First-principles data

second intermediate in the aqueous cleavage of the Ge-Si bond of Ge(OH)-Si at a corner of a ten-atom cage cut from silicon and capped with H, as on a (111) face, with Si elsewhere (a cluster model of SiGe) by OH⁻, 3 further explicit waters, etchant at 1 mol/L, associative path; at this point: with the bond broken and a new group on the center | ωB97M-V/SMD//B3LYP-D4 | Wiberg bond order (WBO) of the germanium–silicon bond to the leaving group: 0.35 | intrinsic atomic orbital partial charge on the central germanium atom: 0.73 e | intrinsic atomic orbital (IAO) charge of the departing silicon: -0.23 e
the first transition state in the aqueous cleavage of the Ge-Si bond of Ge(OH)3-SiH3 (a cluster model of SiGe) by HF with H3O⁺, 3 further explicit waters, etchant at 1 mol/L, its parts already together, associative path; at this point: Ge-F forms and 2 H transfers | ωB97M-V/SMD//B3LYP-D4 | Wiberg bond order (WBO) of the germanium–silicon bond to the leaving group: 0.91 | intrinsic atomic orbital partial charge on the central germanium atom: 1.32 e | intrinsic atomic orbital (IAO) charge of the departing silicon: 0.47 e | Wiberg index for the partially formed Ge-F bond: 0.20
transition state 2 for aqueous-phase rupture of the Ge–Si bond by H₂O in a Ge(SiH3)(OH)F-SiH3 cluster representing SiGe, 3 further explicit waters, in pure water, associative path; at this point: Ge-Si breaks | ωB97M-V/SMD//B3LYP-D4 | Wiberg bond order (WBO) of the germanium–silicon bond to the leaving group: 0.08 | intrinsic atomic orbital partial charge on the central germanium atom: 1.35 e | intrinsic atomic orbital (IAO) charge of the departing silicon: -0.27 e